Computed values

Q: What does r²SCAN shifted to the HSE06 gap give for Pt2RaS4 (P2_1/m, no. 11)?
A: The refractive index at 589 nm (perpendicular to the ab plane) is 2.91, the refractive index at 589 nm (along b) is 3.15 and the refractive index at 589 nm (along a) is 3.40.

Q: What does r²SCAN+U shifted to the HSE06 gap give for KCoPO4·H2O (Pc)?
A: The refractive index at 589 nm (along b) is 1.62, the refractive index at 589 nm (at 49° from a) is 1.63 and the refractive index at 589 nm (at 10° from c) is 1.65.

Task: estimate the r²SCAN+rVV10 shifted to the HSE06 gap result for ErCsGeTe3 (P2_1/m, no. 11).
Answer: refractive index at 589 nm (at 22° from c) 2.84, refractive index at 589 nm (along b) 3.46 and refractive index at 589 nm (at 46° from a) 3.16

Task: estimate the r²SCAN+U shifted to the HSE06 gap result for nickel metavanadate (NiV2O6) (P-31m, no. 162).
Answer: refractive index at 589 nm (across c) 3.43 and refractive index at 589 nm (along c) 3.00

Task: estimate the r²SCAN+rVV10 shifted to the HSE06 gap result for GeH2SI2 (Cmc2_1, no. 36).
Answer: refractive index at 589 nm (along a) 2.47, refractive index at 589 nm (along b) 3.28 and refractive index at 589 nm (along c) 2.53

Task: estimate the r²SCAN+rVV10 shifted to the HSE06 gap result for SnPbS3 (Pnma, no. 62).
Answer: refractive index at 589 nm (along a) 3.33, refractive index at 589 nm (along b) 3.30 and refractive index at 589 nm (along c) 3.31

Q: What does r²SCAN+rVV10 shifted to the HSE06 gap give for C2H8AgClN2O4 (P2_1/c, no. 14)?
A: The refractive index at 589 nm (along b) is 1.70, the refractive index at 589 nm (along c) is 1.70 and the refractive index at 589 nm (perpendicular to the bc plane) is 1.71.

Task: estimate the r²SCAN+rVV10 shifted to the HSE06 gap result for C2H6NaO3PSe (P2_1/c, no. 14).
Answer: refractive index at 589 nm (at 21° from c) 1.63, refractive index at 589 nm (along b) 1.69 and refractive index at 589 nm (at 17° from a) 1.74

Q: What does r²SCAN+rVV10 shifted to the HSE06 gap give for Ba5As4 (Cmce)?
A: The refractive index at 589 nm (along a) is 3.65, the refractive index at 589 nm (along b) is 3.50 and the refractive index at 589 nm (along c) is 3.74.

Task: estimate the r²SCAN+rVV10 shifted to the HSE06 gap result for C10H10FNO3S (P-1, no. 2).
Answer: refractive index at 589 nm (at 41° from b) 1.58, refractive index at 589 nm (at 52° from c) 1.91 and refractive index at 589 nm (at 7° from a) 2.02

Q: What does r²SCAN shifted to the HSE06 gap give for HoKSiS4 (P2_1, no. 4)?
A: The refractive index at 589 nm (nearly perpendicular to the ab plane) is 2.15, the refractive index at 589 nm (along b) is 2.20 and the refractive index at 589 nm (at 4° from a) is 2.25.

Q: What does r²SCAN+rVV10 shifted to the HSE06 gap give for SnYCsCl6 (P312, no. 149)?
A: The refractive index at 589 nm (across c) is 1.81 and the refractive index at 589 nm (along c) is 1.76.

Q: What does r²SCAN shifted to the HSE06 gap give for Y2UO6 (Immm)?
A: The refractive index at 589 nm (along a) is 2.35, the refractive index at 589 nm (along b) is 2.33 and the refractive index at 589 nm (along c) is 2.38.

Task: estimate the r²SCAN+U shifted to the HSE06 gap result for SrCrAmO4 (I4mm).
Answer: refractive index at 589 nm (across c) 2.16 and refractive index at 589 nm (along c) 2.24

Q: What does r²SCAN shifted to the HSE06 gap give for RuAlSr2O6 (R-3m, no. 166)?
A: The refractive index at 589 nm (across c) is 2.37 and the refractive index at 589 nm (along c) is 2.58.

Q: What does r²SCAN+rVV10 shifted to the HSE06 gap give for SnInCl3 (R-3, no. 148)?
A: The refractive index at 589 nm (across c) is 2.21 and the refractive index at 589 nm (along c) is 2.34.